{"compound": "Sn3AsP2", "space_group": "I4/mmm", "method": "DFT (r2SCAN)", "formation enthalpy [eV per atom]": -0.01}
{"compound": "Mg4Hf", "space_group": "I4/mmm", "method": "DFT (r2SCAN)", "plasma frequency ω_p [eV]": 4.94, "rms band velocity at the Fermi level [×10⁵ m/s]": 6.58, "ρ_0 × λ [×10⁻¹⁶ Ω m²]": 14.1, "lowest free-carrier plasma energy [eV]": 3.36, "largest principal plasma frequency [eV]": 5.56, "ρλ product along the best axis [×10⁻¹⁶ Ω m²]": 11.3}
{"compound": "Pt2AcSr", "space_group": "Amm2", "method": "DFT (r2SCAN)", "formation enthalpy [eV per atom]": -1.08}
{"compound": "β′-lithium nickel phosphate", "method": "r²SCAN+U", "mean Ni spin magnetic moment including the spin polarization it induces [Bohr magnetons]": 2}
{"compound": "AuNaGe", "space_group": "Imm2", "method": "DFT (r2SCAN)", "bare conduction-electron plasma energy E_p [eV]": 4.65, "minimum principal-axis bare plasma energy ħω_p,min [eV]": 3.20, "energy of the lowest plasmon mode [eV]": 12.03, "solar-weighted absorptance of an optically thick sample [%]": 48, "visible light transmittance of a 10 nm film [%]": 28, "hyperbolic window width [eV]": 0.00}
{"compound": "Ac2LiRbS4", "space_group": "Cmcm", "method": "r²SCAN+rVV10", "conduction-band density-of-states effective mass [m0]": 0.81, "300 K effective density of conduction-band states N_C [cm⁻³]": 1.8e+19, "splitting between the lowest and second-lowest conduction bands [eV]": 0.00, "effective hole mass [m0]": 2.3, "hole DOS effective mass [m0]": 4.4, "valence band effective density of states N_v at 300 K [cm⁻³]": 2.3e+20}
{"compound": "GaIn5Zr6", "space_group": "Immm", "method": "DFT (r2SCAN)", "atomic volume [Å³/atom]": 21.4}
{"compound": "Fe2Hf2Si2C", "space_group": "C2/m", "method": "DFT (r2SCAN)", "bulk modulus of elasticity [GPa]": 162}